[DD-RSH-CAM] 2H-WS2 [P6_3/mmc, hexagonal], I_S center (remark: a charge may not be stable; this method missed its lab check): lowest stable charge = -1 e
[LAK on r2SCAN geometries] InGaZnO4 in the amorphous state, Zn atom (bonded to 4 O at 1.89 to 2.05 Å), quenched, defect-free, sample ID 3 (remark: such values missed their lab check; a learned potential made the glass): quadrupole coupling C_Q of ⁶⁷Zn = 18.2 MHz
[RPBE ΔSCF on r2SCAN+rVV10 geometries] Ru(0001), with a quarter layer of O in hcp hollows (2×2), C atom (in C5CrO5; bonded to O and Cr, and to 3 Ru of the surface; one of 2 alike) of reacted Cr(CO)6 (split into C5CrO5 (on Ru) and CO (on Ru)), coverage 0.99 per nm² (remark: its lab check passed, but had no case like this; other products may be lower): core-level C 1s binding energy (from the Fermi level, calibrated to one measured line) = 285.29 eV
[HSE06] F-for-O substitution in amorphous In-Zn oxide with 1 In to every 5 Zn, mean over 5 sites with 4 Zn around the replaced O (remark: a learned potential made the glass; not checked against measurements; some of its traps are shallow in r2SCAN, and may ionise in a larger cell): transition level below conduction band (+1/-1) = -1.00 eV
[BEEF-vdW on rev-vdW-DF2 geometries] pristine m-HfO2(001), ordered monolayer of the phosphonic acid C11H25O3P (R-PO(OH)2 → RPO3H* + H*, R = undecyl, H* on a surface anion), 3.79 molecules per square nanometre, with 1 in the computational cell (remark: this kind of calculation missed its lab check; such changes were mostly too negative; includes a rearrangement of the surface): change in work function on coating (the step in the vacuum level, with no band bending) = -1.43 eV
[r2SCAN+rVV10] Si(100)-(2×1) surface made up of H–Si–Si–OH dimers with all OH groups on one side of the row, band of the Si-O stretch of OH bonded to Si (4 modes per cell), simulation cell of 1.2 nm² (remark: not checked against measurements; this method's intensities are noisy on Si and Ge, and weak ones by twofold or more): infrared intensity (per cell, field normal to the surface) = 270 km/mol
[HSE06 (partly with r2SCAN force constants) + T-matrix and Boltzmann transport] GaSb, In_Ga center, charge state q = 0 (remark: the same calculation in r2SCAN missed its lab check): lattice thermal conductivity at 300 K (1e17 defects/cm³) = 40.8 W/(m K), lattice thermal conductivity at 300 K (1e18 defects/cm³) = 40.6 W/(m K), lattice thermal conductivity at 300 K (1e19 defects/cm³) = 38.6 W/(m K), lattice thermal conductivity at 300 K (1e20 defects/cm³) = 29.7 W/(m K), lattice thermal conductivity at 300 K (1e21 defects/cm³) = 15.9 W/(m K)
[ωB97M-V//ωB97X-D3(BJ)] Cl⁻ formation via the gas-phase ion-pair process NCl + e → Cl⁻ + N⁺ + e (remark: not checked against measurements): thermochemical threshold energy at 0 K = 13.77 eV
[harmonic transition-state theory on RPBE//rev-vdW-DF2] surface reaction Al(CH3)2Cl_ads → Al(CH3)Cl_ads + CH3_ads over Mo(321) (remark: a lower path, on which other bonds change too, may exist; it probably has a faster way to split; further bonds break past the saddle): log10 of the forward rate constant in s⁻¹ (200 °C) = 9.3, log10 of the forward rate constant in s⁻¹ (300 °C) = 9.9, log10 of the forward rate constant in s⁻¹ (400 °C) = 10.3, log10 of the backward rate constant in s⁻¹ (300 °C, per site at unit coverages) = 3.2, log10 of the reaction probability per collision from the gas (300 °C) = 0.0
[r2SCAN with HSE06 band edges] trigonal YOF, Ru_i center, optimal growth conditions for doping, Ru at 0 eV on a chemical-potential scale where the pure element is 0 (remark: a lower state may be missing; not checked against measurements): formation energy with Fermi level at valence band top (charge +2) = -1.77 eV, formation energy with Fermi level at valence band top (charge +1) = 2.17 eV, formation energy with Fermi level at valence band top (charge 0) = 6.76 eV, formation energy with Fermi level at valence band top (charge -1) = 12.53 eV, formation energy with Fermi level at valence band top (charge -2) = 17.80 eV, formation energy with Fermi level in mid gap = 4.87 eV
[harmonic transition-state theory on rev-vdW-DF2] CH2CH(a) → CH2C(a) + H(a) step on the C49-TiSi2(021) slab terminated by Si (bulk cell with a < c < b) (remark: this method missed its lab check on barriers): log10 of the forward rate constant in s⁻¹ (200 °C) = 7.2, log10 of the forward rate constant in s⁻¹ (300 °C) = 8.2, log10 of the forward rate constant in s⁻¹ (400 °C) = 8.9, log10 of the backward rate constant in s⁻¹ (300 °C, per site at unit coverages) = 9.2
[r2SCAN] amorphous multicomponent oxide with In, Ga and Zn cations in a mole ratio of 2:3:1, O atom (bonded to 3 In and 1 Zn; 2.51 Å from the defect) at an O vacancy holding two H (charge +2; as one H on metal and a hydroxyl; the missing O was bonded to 2 In, 1 Ga and 1 Zn; nearest metals Ga at 1.8 Å, In at 2.2 Å, Zn at 2.5 Å, In at 2.5 Å and In at 3.6 Å) (remark: not checked against measurements; a learned potential made the glass; without the cell's charged background, about 0.2 eV higher per unit of positive charge; with the core hole its sign may differ): initial-state O 1s binding-energy shift (relative to its element's mean in the defect-free film) = -0.11 eV, initial-state O 1s binding-energy shift (relative to the same atom without the defect) = 0.09 eV
[r2SCAN+rVV10] GaF3(01-12) at its fivefold site, ligand transfer F* + AlCl(CH3)2 → Cl* + AlF(CH3)2, which hands Cl to a top Ga atom (originally bonded to 5 F), 2.01 nm² cell (remark: not checked against measurements; the ligand ends on another atom): reaction energy (from the separated reactants to the separated products) = -0.43 eV
[r2SCAN + a Boltzmann size-effect model] CrB-type NbB, (111) single crystal, in-plane transport perpendicular to [10-1], fully diffuse surface scattering (p = 0) (remark: not checked against measurements; its bulk resistivity comes from a calculation that missed its lab check): square-wire resistivity at 295 K (5 nm wide) = 33.0 μΩ cm, square-wire resistivity at 295 K (10 nm wide) = 21.0 μΩ cm, square-wire resistivity at 295 K (20 nm wide) = 14.8 μΩ cm
[ωB97M-V//ωB97X-D3(BJ)] gaseous C6H17O3Si3 (SMILES [CH2][Si]1(C)O[Si](C)(C)O[Si](C)(C)O1) (remark: not checked against measurements): adiabatic ionization energy (the cation is rearranged) = 6.03 eV
[optB88-vdW//rev-vdW-DF2] elementary step Al(CH2CHCH2)I* → Al(CH2CHCH2)* + I* at the Al/Rh-terminated (110) surface of RhAl (remark: the same calculation in rev-vdW-DF2 missed its lab check; DFT didn't follow the whole path): activation barrier from the adsorbed reactant = 0.08 eV
[rev-vdW-DF2] hydroxylated α-cristobalite SiO2(101) (single silanols, 4.9 OH/nm²), band of the bend of CH bonded to two C and Hf (mixed with the C-C stretch of CH bonded to two C and Hf; the 3rd highest in wavenumber of 5 such; 2 modes per cell) at the reacting site after the step O-H* + Hf(MeCp)2Me(OMe) → O-Hf(MeCp)2(OMe)* + CH4, simulation cell of 1.6 nm² (remark: such values missed their lab check in r2SCAN+rVV10; the product may have lower forms): harmonic wavenumber (intensity-weighted mean) = 928 cm-1
[harmonic transition-state theory on r2SCAN+rVV10//rev-vdW-DF2] SiFN(CH3)2(ads) → N(CH3)2(ads) + SiF(ads) on hexagonal MoSi2(10-11) (Si termination) (remark: the same calculation in rev-vdW-DF2 missed its lab check on barriers; no saddle was found on the path): log10 of the forward rate constant in s⁻¹ (200 °C) = 8.1, log10 of the forward rate constant in s⁻¹ (300 °C) = 9.2, log10 of the forward rate constant in s⁻¹ (400 °C) = 9.9, log10 of the backward rate constant in s⁻¹ (300 °C, per site at unit coverages) = 8.7
[r2SCAN+rVV10] hydroxylated α-Al2O3(0001) (15.3 bridging OH/nm²), band of the O-H stretch of OH bonded to two Al (the lower in wavenumber of 2 such; one mode per cell) at the reacting site before the step O-H* + MoCl5 → O-MoCl4* + HCl, simulation cell of 1.4 nm² (remark: not checked against measurements): infrared intensity (per cell, field normal to the surface) = 7.2 km/mol
[transition-state theory on PBE0-D3(BJ)] gas-phase reaction Ge2H6 + HF → GeH3F + GeH4 (remark: not checked against measurements; the barrier from the reactants' complex may be much higher): log10 of the rate per molecule in s⁻¹ under 100 Pa of the co-reactant (200 °C) = -14.9, log10 of the rate per molecule in s⁻¹ under 100 Pa of the co-reactant (300 °C) = -11.6, log10 of the rate per molecule in s⁻¹ under 100 Pa of the co-reactant (400 °C) = -9.2
[r2SCAN] SiO2/Si0.75Ge0.25(001) strained to Si, Si dangling bond (backed by two Si and one Ge, a model of the Pb1 centre) near the interface, 1.0 Å into the Si0.75Ge0.25 from interface 1, total charge 0, reaction: Si-H + H2O → Si-OH + H2 (remark: one path at one site in one model; not checked against measurements): energy of the initial state relative to the neutral passivated site alone and H2O in the gas = -0.21 eV, energy of the transition state relative to the neutral passivated site alone and H2O in the gas = 1.86 eV
[r2SCAN+rVV10] amorphous TiO2 with 4.1 OH per nm², reaction O-[C4H12NSi]* + Ti(NMe2)4 → O-Ti(NMe2)3* + [C4H12NSi]NMe2* (Ti(NMe2)4 = tetrakis(dimethylamido)titanium) at a full inhibitor layer of bis(dimethylamino)dimethylsilane (bound by SiMe2(NMe2)2 + H* → SiC4H12N* + C2H7N; 2.0 per nm²), less one molecule per cell,, 1.46 nm² cell (remark: not checked against measurements; from a constrained structure, not a true saddle; one patch of a glass that a learned potential made; the true top may be higher): transition-state energy (relative to the separated reactants) = 0.31 eV, activation barrier (from the adsorbed state) = 1.92 eV
[one-shot HSE06 on r2SCAN+rVV10 orbitals and geometries] a free-standing (111) film of 5 cation layers cut from polar orthorhombic (Pca21) Hf0.5Zr0.5O2, polar axis c, Hf and Zr in alternate planes, with 1 × (OH⁻ added on the positive face and H⁺ added on the negative face) per 45 Å² cell (remark: not checked against measurements; sensitive to the arrangement of H; the k-mesh can miss a band edge): ionisation energy (polarization's positive face) = 7.34 eV, ionisation energy (polarization's negative face) = 6.79 eV, electron affinity (polarization's positive face) = 1.95 eV, electron affinity (polarization's negative face) = 1.41 eV, calculated band gap (counting any surface states) = 5.38 eV
[r2SCAN+rVV10] H-capped germanium (100)-(2×1) surface, one H on each atom of the dimers, PH3 adsorbed, supercell area of 1.28 nm² (remark: not checked against measurements): molecular adsorption energy (negative if bound) = -0.23 eV